Relaxed structures from a DFT study of N on O's site near the interface of amorphous HfO2 on amorphous InGaZn4O7

They can include metastable forms and reference structures, such as a clean host or a free molecule. Learned potentials proposed many of the starting structures, and made any amorphous part.

A periodic cell (Ga11Hf40In11NO156Zn44, charge +5), relaxed in HSE06:
263
Lattice="11 0 0 0 11 0 0 0 26.5684" pbc="T T T"
O 3.356 6.514 0.277
O 0.409 7.055 0.473
O 6.653 8.888 0.829
In 1.795 2.414 0.927
O 9.781 9.413 0.998
Zn 0.091 10.895 1.037
Zn 7.47 7.136 1.134
O 6.26 5.634 1.225
O 1.92 10.041 1.172
Zn 6.192 1.762 1.417
Zn 2.903 8.339 1.392
O 1.704 4.395 1.522
In 7.971 10.342 1.662
O 5.306 10.951 1.675
Zn 4.513 5.99 1.902
O 0 1.594 2.036
Zn 3.435 0.011 2.242
O 5.434 3.246 2.311
Zn 10.316 7.86 2.27
O 7.946 1.271 2.43
O 2.758 1.764 2.601
O 8.995 4.052 2.614
Zn 7.007 4.34 2.555
O 8.584 7.142 2.699
O 4.158 7.769 2.737
Zn 5.553 9.032 2.665
Ga 9.406 2.296 2.788
Zn 1.563 5.105 3.291
O 3.591 5.371 3.54
O 0.209 6.457 3.611
O 7.106 9.78 3.59
In 3.902 3.206 3.689
Zn 1.077 1.827 3.793
O 10.345 9.101 3.973
O 4.074 10.42 4.032
In 9.104 5.626 4.088
Zn 5.876 0.18 4.345
O 1.873 3.494 4.448
O 10.081 1.818 4.516
O 7.142 4.8 4.488
O 2.232 8.295 4.541
Ga 3.609 6.943 4.621
Zn 8.344 8.726 4.662
Ga 0.47 7.856 4.81
Zn 10.256 10.888 4.772
O 5.149 2.017 4.937
O 1.355 0.227 5.124
Ga 2.793 9.94 5.203
Zn 6.521 3.287 5.447
O 5.135 7.374 5.538
O 8.345 7.08 5.649
O 10.131 4.883 5.816
Zn 1.124 4.578 5.931
Zn 6.56 6.08 5.941
Zn 9.649 2.986 6.108
O 2.474 6.031 6.135
O 8.941 10.289 6.096
O 6.079 10.779 6.327
O 0.143 7.817 6.602
Zn 4.735 1.244 6.691
Ga 1.246 1.252 6.695
O 7.855 2.328 6.699
Zn 5.426 8.916 6.675
O 5.479 4.472 6.782
O 0.523 2.901 6.927
O 3.327 9.369 6.901
Ga 7.737 0.422 6.951
Zn 3.789 5.181 7.344
In 9.526 6.44 7.313
O 2.928 1.001 7.403
Zn 10.246 9.464 7.403
Zn 2.031 7.579 7.54
O 0.138 0.211 7.738
O 7.752 5.386 7.97
O 6.394 8.239 8.283
O 5.323 1.95 8.402
In 6.661 3.568 8.355
Ga 2.681 10.339 8.482
Zn 0.697 3.778 8.733
O 2.683 4.011 8.696
O 3.527 6.778 8.709
O 7.776 0.182 8.753
O 10.748 5.476 8.755
O 9.406 8.293 8.763
O 1.466 8.978 8.869
Zn 3.369 2.235 9.135
Zn 4.656 8.242 9.303
Ga 0.264 0.816 9.489
In 6.793 6.368 9.5
O 4.208 10.104 9.604
Zn 5.658 0.553 9.7
O 2.07 0.65 9.843
In 7.7 9.286 9.761
O 10.807 2.509 9.889
O 5.402 4.812 9.925
In 3.341 5.355 10.239
In 10.911 8.831 10.299
Zn 8.251 1.253 10.421
O 7.398 3.027 10.359
Ga 10.255 5.801 10.462
O 10.151 10.77 10.454
O 6.063 7.884 10.761
O 4.213 1.829 10.908
O 8.401 6.031 10.871
O 6.854 10.87 11.086
Zn 5.583 3.234 11.237
O 0.412 7.037 11.174
O 8.845 8.81 11.529
In 3.324 10.798 11.49
Zn 8.383 4.177 11.62
Zn 10.801 2.571 11.838
O 2.412 4.274 11.768
O 10.391 4.487 11.782
O 3.608 6.81 11.901
O 1.561 9.694 11.969
Zn 1.964 7.813 12.226
O 9.084 1.535 12.272
Ga 5.097 7.833 12.331
Zn 9.327 10.538 12.277
Zn 2.797 2.478 12.352
Zn 8.14 7.295 12.484
O 4.565 9.547 12.729
Zn 6.254 10.649 12.907
O 5.087 3.846 13.021
O 0.981 1.746 13.18
Zn 3.467 5.086 13.173
Zn 0.192 5.621 13.162
O 3.651 0.919 13.372
O 6.311 7.028 13.455
Zn 0.954 10.741 13.544
O 8.091 4.032 13.553
O 6.508 1.474 13.729
Ga 8.203 2.192 13.786
O 9.431 6.631 13.833
O 1.176 7.187 13.893
Zn 6.321 4.958 13.992
O 10.044 10.027 14.054
Zn 10.501 8.159 14.401
O 6.976 9.584 14.387
Hf 4.803 2.163 14.568
O 2.953 3.186 14.637
O 10.892 4.283 14.721
Zn 3.841 10.23 14.766
O 3.21 5.831 14.853
Hf 1.051 2.709 15.063
O 1.884 9.942 15.074
O 9.158 1.462 15.174
Hf 9.138 5.229 15.305
O 4.209 8.337 15.375
O 7.178 5.881 15.511
Hf 6.4 7.834 15.523
Hf 8.502 10.322 15.477
Hf 2.322 7.582 15.607
O 5.284 3.799 15.792
O 4.62 0.72 16.006
O 8.319 8.302 16.147
O 8.106 3.76 16.219
O 0.591 1.25 16.328
O 0.309 8.147 16.256
Hf 3.414 4.604 16.447
O 7.356 0.573 16.618
O 1.837 3.404 16.87
Hf 0.879 10.276 16.881
O 5.492 6.567 17.015
Hf 8.706 2.109 17.147
O 9.469 5.988 17.117
O 5.835 9.206 17.119
O 9.745 10.069 17.09
O 2.794 6.389 17.183
Hf 6.53 4.76 17.303
O 2.475 8.951 17.451
Hf 5.666 0.096 17.649
Hf 9.848 7.922 17.665
Hf 4.337 7.946 17.92
O 10.209 3.48 18.048
O 4.659 4.341 18.186
O 7.235 2.885 18.344
O 1.72 0.315 18.433
Hf 0.861 2.203 18.369
O 9.982 1.123 18.462
O 7.521 5.736 18.924
O 0.141 9.273 18.877
O 0.028 6.446 19.014
O 4.185 9.986 19.022
O 7.247 0.174 19.098
O 5.003 1.587 19.195
Hf 9.462 5.01 19.17
O 8.527 8.557 19.198
O 2.115 3.788 19.337
Hf 9.126 10.57 19.365
O 3.016 7.346 19.488
Hf 2.022 9.321 19.521
O 5.555 7.732 19.596
Hf 4.116 3.454 19.896
Hf 1.528 5.593 20.018
Hf 7.092 2.052 20.242
Hf 7.372 7.27 20.373
O 0.645 1.896 20.501
Hf 4.364 0.177 20.623
O 8.509 3.596 20.578
O 10.837 4.465 20.709
O 8.824 1.08 20.851
O 5.842 3.611 20.956
O 9.1 6.36 20.954
O 2.392 10.71 20.998
O 3.443 5.155 21.077
Hf 4.257 7.491 21.186
O 3.532 2.013 21.301
Hf 10.028 2.602 21.444
O 2.189 8.27 21.423
O 6.087 0.672 21.544
O 9.675 9.916 21.46
N 10.694 9.254 21.592
O 6.002 6.351 21.707
O 4.771 9.425 21.761
Hf 1.838 1.277 22.067
O 1.162 5.896 22.117
O 7.386 8.506 22.351
Hf 10.016 5.598 22.535
Hf 6.301 4.549 22.717
O 0.133 9.355 22.765
Hf 6.32 10.211 22.928
O 10.938 1.171 22.977
Hf 2.837 4.821 23.027
O 1.721 3.157 23.1
O 3.699 6.901 23.085
O 10.12 3.703 23.205
Hf 1.565 7.667 23.167
O 7.249 2.954 23.268
O 8.103 5.715 23.372
O 7.934 0.281 23.57
O 4.527 3.882 23.569
O 2.621 0.691 23.923
O 10.677 7.042 23.974
Hf 9.756 10.821 24.045
Hf 7.409 7.461 24.171
O 5.495 0.517 24.401
O 2.554 8.743 24.486
O 2.211 5.98 24.602
O 5.799 8.815 24.575
O 8.748 9.024 24.649
Hf 0.342 2.642 24.657
Hf 4.023 2.101 24.808
O 5.816 6.165 24.83
Hf 7.473 1.939 24.971
O 9.574 1.537 25.107
Hf 4.127 7.414 25.093
O 0.208 9.811 25.26
O 2.449 3.263 25.619
Hf 2.252 10.439 25.607
O 10.974 4.31 25.746
Hf 10.166 8.137 25.786
O 5.579 2.709 25.895
Zn 9.175 4.94 25.908
O 7.902 3.634 26.01
O 8.562 6.804 25.967
O 0.96 1.12 26.084
Zn 6.177 4.595 26.149
Hf 5.514 10.366 26.231
O 3.74 0.697 26.287
O 3.944 9.063 26.396
O 7.237 0.478 26.486
Hf 1.532 5.493 26.465

A periodic cell (Ga11Hf40In11NO156Zn44, charge +5), relaxed in HSE06:
263
Lattice="11 0 0 0 11 0 0 0 26.5684" pbc="T T T"
O 3.327 6.534 0.311
O 0.39 7.018 0.469
O 6.617 8.862 0.838
In 1.776 2.398 0.929
O 9.757 9.391 1.01
Zn 0.081 10.873 1.03
Zn 7.443 7.115 1.139
O 6.237 5.609 1.214
O 1.911 10.02 1.174
Zn 6.13 1.778 1.384
Zn 2.898 8.321 1.391
O 1.676 4.38 1.527
In 7.938 10.339 1.652
O 5.302 10.947 1.654
Zn 4.5 5.986 1.911
O 10.971 1.58 2.026
Zn 3.424 0.004 2.223
O 5.396 3.247 2.331
Zn 10.283 7.855 2.288
O 7.907 1.287 2.378
O 2.735 1.751 2.604
O 8.963 4.05 2.62
Zn 6.974 4.33 2.57
O 8.549 7.137 2.71
Zn 5.54 9.03 2.679
Ga 9.373 2.29 2.774
O 4.151 7.766 2.751
Zn 1.534 5.107 3.288
O 3.558 5.373 3.547
O 0.184 6.46 3.615
O 7.09 9.796 3.595
In 3.863 3.206 3.701
Zn 1.045 1.823 3.784
O 10.325 9.101 3.98
O 4.058 10.418 4.019
In 9.07 5.626 4.1
Zn 5.847 0.189 4.351
O 1.834 3.493 4.447
O 10.043 1.816 4.508
O 7.108 4.806 4.505
Ga 3.594 6.939 4.634
O 2.217 8.293 4.556
Zn 8.321 8.729 4.666
Ga 0.453 7.857 4.815
Zn 10.236 10.887 4.773
O 5.116 2.022 4.948
O 1.334 0.233 5.12
Ga 2.777 9.948 5.197
Zn 6.485 3.293 5.456
O 5.116 7.367 5.558
O 8.323 7.087 5.655
O 10.1 4.888 5.823
Zn 1.098 4.589 5.934
Zn 6.54 6.075 5.983
Zn 9.622 2.991 6.105
O 8.92 10.288 6.097
O 2.454 6.03 6.157
O 6.048 10.798 6.337
O 0.123 7.816 6.604
Ga 1.219 1.267 6.687
Zn 4.704 1.271 6.706
O 7.824 2.333 6.707
Zn 5.403 8.922 6.678
O 5.418 4.449 6.803
Ga 7.72 0.425 6.935
O 0.5 2.918 6.93
O 3.321 9.394 6.899
In 9.493 6.452 7.324
O 2.898 1.028 7.398
Zn 3.751 5.195 7.404
Zn 10.247 9.47 7.402
Zn 2.01 7.59 7.542
O 0.088 0.241 7.718
O 7.682 5.409 7.949
O 6.367 8.255 8.286
In 6.611 3.576 8.368
O 5.259 1.958 8.455
Ga 2.671 10.363 8.478
O 7.71 0.184 8.744
Zn 0.638 3.796 8.741
O 3.488 6.807 8.744
O 2.623 4.053 8.779
O 10.689 5.487 8.77
O 9.396 8.301 8.757
O 1.437 9.013 8.836
Zn 3.316 2.258 9.17
Zn 4.636 8.265 9.316
Ga 0.239 0.823 9.474
In 6.751 6.371 9.514
Zn 5.725 0.457 9.564
O 4.196 10.14 9.609
O 2.045 0.656 9.823
In 7.711 9.274 9.77
O 10.776 2.508 9.893
O 5.333 4.842 9.944
In 3.258 5.408 10.306
In 10.916 8.839 10.294
Zn 8.213 1.265 10.441
O 7.357 3.044 10.36
O 10.123 10.768 10.426
Ga 10.243 5.833 10.493
O 6.069 7.918 10.757
O 8.38 6.048 10.865
O 4.028 1.994 11.007
O 0.471 7.046 11.137
O 6.831 10.884 11.076
Zn 5.54 3.251 11.234
O 8.862 8.81 11.522
In 3.326 10.893 11.507
Zn 8.376 4.193 11.608
Zn 10.772 2.567 11.843
O 10.377 4.49 11.774
O 3.629 6.857 11.924
O 2.25 4.478 11.954
O 1.571 9.744 11.968
O 9.073 1.526 12.263
Zn 1.984 7.881 12.251
Ga 5.119 7.884 12.333
Zn 9.352 10.536 12.274
Zn 2.734 2.6 12.441
Zn 8.152 7.308 12.497
O 4.566 9.585 12.72
Zn 6.252 10.684 12.908
O 5.096 3.904 13.024
Zn 0.554 5.456 13.058
O 0.975 1.767 13.191
Zn 3.567 5.182 13.232
O 3.663 0.914 13.42
O 8.113 4.037 13.539
O 6.309 7.048 13.455
Zn 0.97 10.756 13.571
O 6.51 1.513 13.713
Ga 8.216 2.2 13.789
O 9.429 6.654 13.813
O 1.241 7.166 13.895
Zn 6.357 4.973 13.997
O 10.081 10.012 14.034
Zn 10.553 8.121 14.346
O 7.01 9.598 14.351
Hf 4.81 2.19 14.579
O 2.964 3.202 14.588
O 10.976 4.301 14.687
Zn 3.85 10.266 14.765
O 3.244 5.859 14.931
O 9.229 1.475 15.137
Hf 1.089 2.717 15.09
O 1.903 9.957 15.103
Hf 9.197 5.232 15.221
O 4.224 8.382 15.424
Hf 8.535 10.335 15.444
O 7.218 5.889 15.498
Hf 6.436 7.845 15.512
Hf 2.347 7.604 15.656
O 5.296 3.83 15.811
O 4.632 0.769 16.017
O 8.354 8.315 16.117
O 8.155 3.765 16.187
O 0.327 8.166 16.234
O 0.635 1.266 16.369
O 7.395 0.622 16.55
Hf 3.458 4.659 16.533
O 1.922 3.393 16.886
Hf 0.896 10.288 16.909
O 9.52 5.977 17.048
O 5.554 6.605 17.029
Hf 8.758 2.118 17.118
O 5.931 9.248 17.07
O 9.747 10.112 17.073
Hf 6.593 4.781 17.283
O 2.862 6.447 17.265
O 2.466 8.958 17.507
Hf 5.717 0.141 17.621
Hf 9.846 7.908 17.599
Hf 4.422 8.044 17.923
O 10.276 3.482 18.008
O 4.728 4.374 18.227
O 7.3 2.909 18.329
Hf 0.916 2.216 18.396
O 1.723 0.3 18.499
O 10.025 1.156 18.481
O 0.101 9.251 18.817
O 7.615 5.746 18.903
O 4.324 10.044 18.919
O 7.308 0.208 19.039
O 0.052 6.404 18.978
Hf 9.525 4.98 19.132
O 5.055 1.612 19.186
O 8.569 8.555 19.169
Hf 9.17 10.575 19.318
O 2.137 3.836 19.377
O 3.21 7.534 19.579
O 5.717 7.767 19.569
Hf 1.932 9.239 19.559
Hf 4.111 3.452 19.892
Hf 7.115 2.04 20.214
Hf 1.466 5.669 20.169
Hf 7.501 7.269 20.349
O 0.685 1.856 20.528
Hf 4.395 0.127 20.567
O 8.542 3.573 20.573
O 10.856 4.447 20.713
O 8.844 1.038 20.86
O 5.848 3.558 20.97
O 9.185 6.349 20.982
O 3.481 5.167 21.115
O 1.48 7.792 21.113
O 2.469 10.519 21.081
O 3.508 1.929 21.231
Hf 4.477 7.38 21.159
Hf 10.048 2.555 21.438
O 9.732 9.845 21.382
O 6.108 0.603 21.497
N 10.913 9.605 21.513
O 6.1 6.254 21.65
O 4.784 9.348 21.727
Hf 1.867 1.176 22.069
O 1.145 5.681 22.313
O 7.378 8.45 22.358
Hf 9.998 5.543 22.582
Hf 6.341 4.468 22.716
O 0.229 9.475 22.742
Hf 6.321 10.175 22.911
O 10.954 1.14 22.988
O 3.612 6.979 22.986
O 1.806 3.06 23.13
Hf 2.873 4.771 23.061
Hf 1.489 7.614 23.082
O 7.296 2.881 23.238
O 10.133 3.636 23.201
O 8.1 5.671 23.412
O 7.942 0.226 23.552
O 4.579 3.817 23.584
O 2.651 0.629 23.927
O 10.692 7.037 23.976
Hf 9.76 10.784 24.061
Hf 7.388 7.436 24.19
O 5.506 0.506 24.383
O 2.472 8.718 24.425
Hf 0.354 2.608 24.643
O 2.338 5.961 24.642
O 5.785 8.801 24.559
O 8.741 8.983 24.654
Hf 4.015 2.062 24.818
O 5.759 6.156 24.804
Hf 7.474 1.888 24.964
O 9.57 1.503 25.108
Hf 4.05 7.4 25.056
O 0.18 9.798 25.299
O 2.462 3.253 25.64
Hf 2.238 10.395 25.591
O 10.979 4.305 25.706
Hf 10.15 8.116 25.812
O 5.577 2.652 25.939
Zn 9.172 4.907 25.92
O 7.878 3.615 25.969
O 8.548 6.774 25.979
O 0.965 1.104 26.075
Zn 6.154 4.572 26.136
Hf 5.502 10.338 26.213
O 3.734 0.657 26.284
O 3.898 9.048 26.34
O 7.252 0.401 26.438
Hf 1.536 5.472 26.468

A periodic cell (Ga11Hf40In11NO156Zn44, charge +4, net moment 1 μB), relaxed in HSE06:
263
Lattice="11 0 0 0 11 0 0 0 26.5684" pbc="T T T"
O 3.303 6.538 0.331
O 0.364 7.024 0.463
O 6.625 8.857 0.83
In 1.779 2.399 0.921
O 9.744 9.393 1.009
Zn 0.054 10.886 0.979
Zn 7.449 7.105 1.126
O 6.239 5.598 1.197
O 1.897 10.013 1.167
Zn 6.125 1.774 1.331
Zn 2.889 8.315 1.38
O 1.67 4.38 1.522
In 7.933 10.344 1.644
O 5.293 10.934 1.654
Zn 4.5 5.981 1.892
O 10.969 1.576 2.022
Zn 3.415 10.993 2.211
O 5.407 3.23 2.321
Zn 10.29 7.844 2.266
O 7.903 1.284 2.388
O 2.735 1.745 2.598
O 8.969 4.041 2.619
Zn 6.981 4.317 2.552
O 8.554 7.131 2.705
O 4.154 7.763 2.749
Zn 5.544 9.028 2.651
Ga 9.375 2.28 2.769
Zn 1.547 5.102 3.284
O 3.57 5.366 3.538
O 0.191 6.452 3.612
O 7.092 9.785 3.587
In 3.873 3.193 3.687
Zn 1.048 1.816 3.775
O 10.326 9.091 3.974
O 4.054 10.426 4.021
In 9.08 5.617 4.088
Zn 5.855 0.186 4.331
O 1.845 3.484 4.442
O 10.053 1.81 4.505
O 7.115 4.801 4.486
O 2.218 8.293 4.545
Ga 3.605 6.948 4.604
Zn 8.327 8.717 4.647
Ga 0.457 7.852 4.808
Zn 10.239 10.88 4.764
O 5.125 2.018 4.944
O 1.337 0.226 5.122
Ga 2.78 9.943 5.196
Zn 6.496 3.289 5.449
O 5.119 7.372 5.548
O 8.33 7.079 5.65
O 10.113 4.882 5.817
Zn 1.11 4.579 5.927
Zn 6.546 6.08 5.948
Zn 9.635 2.983 6.099
O 2.458 6.027 6.142
O 8.93 10.29 6.096
O 6.067 10.783 6.321
O 0.132 7.817 6.601
Zn 4.722 1.241 6.696
Ga 1.234 1.256 6.69
O 7.839 2.332 6.695
Zn 5.413 8.921 6.672
O 5.461 4.475 6.791
Ga 7.725 0.425 6.946
O 0.51 2.905 6.927
O 3.318 9.378 6.898
In 9.514 6.446 7.316
O 2.914 1.008 7.403
Zn 3.772 5.188 7.36
Zn 10.239 9.47 7.402
Zn 2.021 7.58 7.539
O 0.126 0.221 7.737
O 7.738 5.392 7.97
O 6.384 8.245 8.278
O 5.308 1.954 8.407
In 6.643 3.574 8.361
Ga 2.674 10.346 8.485
O 7.773 0.191 8.75
Zn 0.689 3.786 8.736
O 2.673 4.021 8.719
O 3.513 6.783 8.723
O 10.737 5.483 8.76
O 9.398 8.294 8.754
O 1.454 8.986 8.861
Zn 3.355 2.242 9.152
Zn 4.647 8.247 9.304
Ga 0.261 0.826 9.489
In 6.793 6.372 9.509
O 4.198 10.11 9.608
Zn 5.639 0.566 9.715
O 2.067 0.657 9.843
In 7.69 9.295 9.753
O 10.811 2.517 9.9
O 5.395 4.822 9.931
In 3.334 5.366 10.268
In 10.904 8.831 10.299
Zn 8.236 1.265 10.421
O 7.389 3.04 10.358
O 10.15 10.771 10.441
Ga 10.262 5.809 10.474
O 6.056 7.892 10.754
O 4.21 1.841 10.92
O 8.405 6.036 10.874
O 6.846 10.882 11.085
O 0.426 7.045 11.177
Zn 5.578 3.251 11.255
O 8.841 8.811 11.505
In 3.323 10.814 11.507
Zn 8.392 4.18 11.62
O 2.417 4.293 11.804
O 10.403 4.494 11.789
Zn 10.812 2.576 11.855
O 3.611 6.816 11.922
O 1.565 9.71 11.979
O 9.082 1.549 12.26
Zn 1.974 7.836 12.253
Ga 5.103 7.842 12.332
Zn 9.324 10.545 12.254
Zn 2.803 2.497 12.409
Zn 8.152 7.311 12.497
O 4.563 9.55 12.729
Zn 6.24 10.675 12.914
O 5.093 3.874 13.034
O 0.987 1.754 13.203
Zn 3.453 5.101 13.235
Zn 0.22 5.633 13.173
O 3.682 0.921 13.389
O 8.1 4.045 13.547
O 6.314 7.034 13.451
Zn 0.954 10.747 13.57
O 6.522 1.501 13.736
Ga 8.224 2.209 13.797
O 9.454 6.639 13.823
O 1.211 7.196 13.916
Zn 6.332 4.98 13.997
O 10.061 10.023 13.997
O 6.998 9.584 14.341
Zn 10.527 8.164 14.415
Hf 4.821 2.199 14.595
O 2.963 3.195 14.605
O 10.921 4.301 14.727
Zn 3.839 10.273 14.804
O 3.22 5.855 14.924
Hf 1.077 2.732 15.092
O 1.888 9.967 15.114
O 9.23 1.49 15.152
Hf 9.148 5.225 15.296
O 4.205 8.393 15.45
Hf 8.529 10.357 15.423
O 7.19 5.888 15.511
Hf 6.417 7.853 15.525
Hf 2.33 7.603 15.679
O 5.286 3.829 15.825
O 4.639 0.76 16.018
O 8.344 8.311 16.1
O 8.135 3.752 16.22
O 0.332 8.123 16.263
O 0.643 1.29 16.383
Hf 3.446 4.665 16.543
O 7.405 0.618 16.561
O 1.894 3.426 16.887
O 9.804 10.092 16.942
Hf 0.892 10.31 16.93
O 5.529 6.615 17.039
O 9.477 5.996 17.089
O 5.946 9.249 17.067
Hf 8.749 2.096 17.167
Hf 6.567 4.793 17.323
O 2.855 6.453 17.278
O 2.436 8.968 17.548
Hf 5.743 0.145 17.64
Hf 9.81 7.962 17.608
Hf 4.404 8.073 17.945
O 10.244 3.464 18.06
O 4.708 4.373 18.241
Hf 0.906 2.229 18.413
O 7.295 2.923 18.354
O 1.712 0.317 18.526
O 10.017 1.093 18.497
O 0.025 9.297 18.817
O 7.585 5.765 18.918
O 4.389 10.063 18.89
O 0.037 6.424 18.97
O 7.33 0.239 19.08
Hf 9.497 5.013 19.15
O 5.058 1.637 19.186
O 8.534 8.607 19.189
O 2.12 3.854 19.374
Hf 9.185 10.598 19.512
O 3.186 7.575 19.61
O 5.7 7.748 19.57
Hf 1.839 9.241 19.615
Hf 4.075 3.45 19.914
Hf 7.1 2.085 20.249
Hf 1.449 5.707 20.17
Hf 7.491 7.316 20.378
Hf 4.416 0.139 20.546
O 0.673 1.886 20.519
O 8.526 3.627 20.597
O 10.85 4.488 20.723
O 8.814 1.118 20.919
O 5.811 3.58 20.992
O 9.165 6.367 20.967
O 3.461 5.179 21.123
O 1.377 7.775 21.075
O 2.561 10.473 21.067
O 3.45 1.902 21.206
Hf 4.468 7.382 21.172
O 6.096 0.633 21.519
Hf 10.058 2.614 21.452
N 0.112 9.894 21.48
O 9.804 9.908 21.523
O 6.091 6.269 21.683
O 4.815 9.346 21.71
Hf 1.814 1.074 22.044
O 1.133 5.714 22.33
O 7.373 8.454 22.337
Hf 9.995 5.582 22.573
Hf 6.318 4.481 22.744
O 0.521 9.644 22.756
Hf 6.305 10.18 22.909
O 10.936 1.228 22.958
O 3.558 7.041 22.98
O 1.796 3.037 23.117
Hf 2.827 4.753 23.061
Hf 1.444 7.684 23.057
O 7.276 2.885 23.237
O 10.124 3.689 23.215
O 8.101 5.676 23.419
O 7.936 0.203 23.533
O 4.551 3.808 23.578
O 2.638 0.62 23.922
Hf 9.795 10.703 23.869
O 10.688 7.063 23.978
Hf 7.372 7.436 24.171
O 5.497 0.487 24.38
O 2.415 8.671 24.51
Hf 0.333 2.584 24.626
O 5.773 8.788 24.551
O 8.739 8.964 24.599
O 2.375 5.914 24.669
Hf 4.007 2.062 24.802
O 5.744 6.125 24.774
Hf 7.521 1.849 24.935
O 9.582 1.442 25.028
Hf 4.022 7.383 25.056
O 0.133 9.833 25.283
O 2.467 3.231 25.64
Hf 2.218 10.398 25.587
O 10.975 4.295 25.704
Zn 9.159 4.913 25.849
Hf 10.133 8.144 25.8
O 5.57 2.643 25.93
O 7.896 3.589 25.952
O 8.533 6.781 25.966
O 0.957 1.104 26.084
Zn 6.162 4.545 26.12
Hf 5.489 10.329 26.201
O 3.729 0.642 26.275
O 3.909 9.034 26.348
O 7.23 0.417 26.451
Hf 1.51 5.472 26.462
